{"compound": "tetragonal BaTiO3", "space_group": "P4mm", "system": "interstitial Ni", "method": "r2SCAN with HSE06 band edges", "remark": "the perfect host is probably unstable at 0 K; a lower state may be missing; a further charge may be stable", "highest stable charge [e]": 4, "lowest stable charge [e]": 0.00}
{"compound": "B-Nb2O5", "system": "W on the Nb site", "method": "DD-RSH-CAM", "remark": "a lower state may be missing; a further charge may be stable", "highest stable charge [e]": 1, "lowest stable charge [e]": -1}
{"compound": "h-BN", "space_group": "P63/mmc", "system": "Ca on the B site", "method": "DFT-HSE06", "remark": "not checked against measurements", "highest stable charge [e]": 1, "lowest stable charge [e]": -1}
{"compound": "monoclinic Ga2O3", "system": "Ge on the Ga site, Wyckoff letter i, multiplicity 4, bonded to 4 O, mean bond length 1.85 Å", "method": "DD-RSH-CAM", "remark": "this method missed its lab check", "highest stable charge [e]": 1, "lowest stable charge [e]": 0.00}
{"compound": "CuAu-ordered GaAlAs2", "space_group": "P-4m2", "system": "B on As's site, an ordered alloy", "method": "DD-RSH-CAM", "remark": "a further charge may be stable", "highest stable charge [e]": 0.00, "lowest stable charge [e]": -2}
{"compound": "bixbyite In2O3", "space_group": "Ia-3", "system": "Ce on In's site, on the 24d site with 6 O neighbours at a mean 2.19 Å", "method": "DD-RSH-CAM", "remark": "a lower state may be missing; a further charge may be stable; not checked against measurements", "highest stable charge [e]": 1, "lowest stable charge [e]": 0.00}
{"compound": "diamond cubic Si", "space_group": "Fd-3m", "system": "substitutional Br", "method": "DFT-HSE06", "remark": "a charge may not be stable", "highest stable charge [e]": 2}
{"compound": "C", "space_group": "Fd-3m", "system": "interstitial F", "method": "r2SCAN with HSE06 band edges", "remark": "a lower state may be missing", "highest stable charge [e]": 1, "lowest stable charge [e]": -1}
{"compound": "cubic SrTiO3", "space_group": "Pm-3m", "system": "Cl on the O site", "method": "r2SCAN with HSE06 band edges", "remark": "a further charge may be stable; this method missed its lab check", "highest stable charge [e]": 1, "lowest stable charge [e]": 0.00}
{"compound": "m-HfO2", "system": "Se on the O site, at the 4e position, surrounded by 3 hafnium and 1 oxygen atoms averaging 2.19 Å away", "method": "DFT-HSE06", "remark": "a further charge may be stable", "highest stable charge [e]": 6}
{"compound": "rutile TiO2", "space_group": "P42/mnm", "system": "Ga on Ti's site", "method": "DFT-HSE06", "remark": "a further charge may be stable; not checked against measurements", "highest stable charge [e]": 1, "lowest stable charge [e]": -1}
{"compound": "α-quartz GeO2", "system": "H on the O site", "method": "DFT-HSE06", "remark": "a further charge may be stable; this method missed its lab check", "highest stable charge [e]": 1, "lowest stable charge [e]": -1}
{"compound": "alpha-SnO", "space_group": "P4/nmm", "system": "interstitial Al", "method": "DFT-HSE06", "remark": "a lower state may be missing; a further charge may be stable; this method missed its lab check", "highest stable charge [e]": 1, "lowest stable charge [e]": 0.00}
{"compound": "α-Al2O3", "system": "Ca on the Al site", "method": "DD-RSH-CAM", "remark": "a lower state may be missing; the carriers may be the host's own; a charge may not be stable; a further charge may be stable; this method missed its lab check", "highest stable charge [e]": 1}
{"compound": "zinc-blende GeSi", "space_group": "F-43m", "system": "Y on the Si site", "method": "DFT-HSE06", "remark": "not checked against measurements", "highest stable charge [e]": 1, "lowest stable charge [e]": -1}
{"compound": "monoclinic As2Se3", "system": "Mg on the As site, site 4e (3 × Se, mean bond length 2.42 Å)", "method": "r2SCAN+rVV10 with HSE06 band edges", "remark": "a charge may not be stable; a further charge may be stable; this method missed its lab check", "highest stable charge [e]": 3}
{"compound": "ZrSiO4", "space_group": "I41/amd", "system": "interstitial Li", "method": "DD-RSH-CAM", "remark": "a lower state may be missing; a further charge may be stable; this method missed its lab check", "highest stable charge [e]": 1, "lowest stable charge [e]": 0.00}
{"compound": "molybdenite (MoS2)", "space_group": "P63/mmc", "system": "Si on the S site", "method": "r2SCAN+rVV10 with HSE06 band edges", "remark": "a charge may not be stable; a further charge may be stable", "highest stable charge [e]": 0.00}
{"compound": "cubic Y2O3", "space_group": "Ia-3", "system": "Ta on Y's site, on the 24d site with 6 O neighbours at a mean 2.28 Å", "method": "DD-RSH-CAM", "highest stable charge [e]": 2}
{"compound": "zinc-blende AlAs", "space_group": "F-43m", "system": "K on Al's site", "method": "r2SCAN with HSE06 band edges", "highest stable charge [e]": 1, "lowest stable charge [e]": -2}
{"compound": "cubic BP", "system": "La on the B site", "method": "DFT-HSE06", "highest stable charge [e]": 1, "lowest stable charge [e]": 0.00}
{"compound": "In3AlAs4", "space_group": "P-43m", "system": "Sb on the In site, ordered alloy", "method": "r2SCAN+rVV10 with HSE06 band edges", "highest stable charge [e]": 2, "lowest stable charge [e]": 0.00}
{"compound": "bixbyite Dy2O3", "system": "N on the O site", "method": "DFT-HSE06", "remark": "a further charge may be stable; not checked against measurements", "highest stable charge [e]": 3, "lowest stable charge [e]": -1}
{"compound": "hexagonal CdS", "system": "Cr on the Cd site", "method": "r2SCAN+rVV10 with HSE06 band edges", "remark": "this method missed its lab check", "highest stable charge [e]": 2, "lowest stable charge [e]": 0.00}
{"compound": "Ge4Se3S", "space_group": "P-1", "system": "Zr on the Ge site, at the 2i position of the ordered alloy, a site surrounded by 1 S and 2 Se atoms at 2.53 Å on average", "method": "DD-RSH-CAM", "remark": "a lower state may be missing; a further charge may be stable", "highest stable charge [e]": 2, "lowest stable charge [e]": 0.00}
{"compound": "InAl7N8", "space_group": "Cm", "system": "Ti on In's site, an ordered alloy", "method": "DFT-HSE06", "remark": "a further charge may be stable; this method missed its lab check", "highest stable charge [e]": 1, "lowest stable charge [e]": 0.00}
{"compound": "α-GeTe", "space_group": "R3m", "system": "Bi on the Ge site", "method": "r2SCAN+rVV10 with HSE06 band edges", "remark": "a further charge may be stable; this method missed its lab check", "highest stable charge [e]": 1, "lowest stable charge [e]": 0.00}
{"compound": "2H-WS2", "space_group": "P63/mmc", "system": "Sn on S's site", "method": "DFT-HSE06", "highest stable charge [e]": 0.00, "lowest stable charge [e]": -2}
{"compound": "sinoite (Si2ON2)", "system": "interstitial Fe", "method": "DFT-HSE06", "remark": "a lower state may be missing; this method missed its lab check", "highest stable charge [e]": 2, "lowest stable charge [e]": -3}
{"compound": "macedonite (PbTiO3)", "system": "Mo on the Ti site", "method": "DD-RSH-CAM", "remark": "a further charge may be stable", "highest stable charge [e]": 2, "lowest stable charge [e]": 0.00}
{"compound": "zincite (ZnO)", "system": "Ge on the Zn site", "method": "DD-RSH-CAM", "remark": "a further charge may be stable", "highest stable charge [e]": 2, "lowest stable charge [e]": 0.00}
{"compound": "wurtzite BeO", "space_group": "P63mc", "system": "P on O's site", "method": "DD-RSH-CAM", "remark": "a further charge may be stable; this method missed its lab check", "highest stable charge [e]": 5, "lowest stable charge [e]": -1}